| compound | space group | case | method | remark | electron effective mass [m_e] |
|---|---|---|---|---|---|
| triclinic Ba₂CaB₂Se₅S | P1 | - | DFT-r2SCAN | doubtful | 0.92 |
| rhombohedral NaAl₂BiO₆ | R3 | - | DFT-r2SCAN | - | 0.40 |
| orthorhombic Rb₂AuF | Cmcm | - | DFT-r2SCAN | - | 0.53 |
| tetragonal LiCdPO₄ | I4̄ | - | DFT-r2SCAN | - | 0.55 |
| orthorhombic InGaAl₃Sb₅ | Imm2 | - | DFT (LDA) | - | 0.06 |
| trigonal Li₃CuAg₂At₆ | P31m | - | DFT-HSE06 | - | 0.17 |
| cubic BaSrMgMoO₆ | F4̄3m | - | EV93 | - | 1.19 |
| tetragonal CaHgF₄ | P4/mmm | superlattice period 1 + 1 | DFT-r2SCAN | - | 0.52 |
| trigonal InSiCN | P3m1 | - | DFT-r2SCAN | - | 0.23 |
| monoclinic Bi₄O₂S₂TeSe | Cm | - | HSE06+D3(BJ) | - | 0.23 |
| monoclinic In₄Si₃GeO₁₄ | Pm | - | r2SCAN+rVV10 | - | 0.32 |
| Li2SnPbBr6 | Pm | - | r2SCAN+rVV10 | - | 0.59 |
| rhombohedral LuSc₃O₆ | R3 | - | DFT-HSE06 | - | 1.82 |
| tetragonal Sc₂O₂BrI | P4mm | - | rev-vdW-DF2 | doubtful | 3.68 |
| tetragonal LiSrSb | P4/nmm | - | DFT-PBEsol | doubtful | 0.16 |
| tetragonal CsMgSb | P4/nmm | - | DFT (LDA) | - | 0.25 |
| monoclinic SnCdS₂ | C2 | - | DFT-PBEsol | - | 0.29 |
| AlGaTa2O8 | Cm | - | DFT-r2SCAN | doubtful | 1.37 |
| rhombohedral SrPbSn₂O₆ | R3 | - | optB88-vdW | - | 0.67 |
| Cd4MgTe5 | I-4m2 | - | DFT-r2SCAN | - | 0.12 |
| rhombohedral Rb₄HgSb₂ | R3̄m | - | DFT-PBEsol | - | 0.24 |
| triclinic BaSrB₂Se₅ | P1 | - | r2SCAN+D4 | doubtful | 1.54 |
| rhombohedral Ba₃SeO₆ | R3̄ | - | mTASK | - | 0.59 |
| tetragonal Na₂BaSrSb₂ | P4̄m2 | - | HISS | - | 0.21 |
| tetragonal Na₂BeGeSe₄ | I4̄ | - | DFT-r2SCAN | - | 1.63 |
| orthorhombic SrCaMgAsSb | Cmc2₁ | - | DFT-r2SCAN | - | 0.32 |
| trigonal Pb₂MgI₆ | P3̄1m | - | r2SCAN+D3(BJ) | - | 0.42 |
| orthorhombic SiTeS | Ima2 | - | DFT (LDA) | - | 0.39 |
| tetragonal SrSc₂S₄ | I422 | - | EV93 | - | 0.92 |
| tetragonal CuSc₄AlTe₈ | P4̄2m | - | DFT-PBEsol | - | 0.52 |
| Na2Be2SbAs | P-6m2 | 1 + 1 superlattice | r2SCAN+D3(BJ) | - | 0.49 |
| hexagonal LiICl₂ | P6₃/mmc | - | DFT-r2SCAN | - | 0.55 |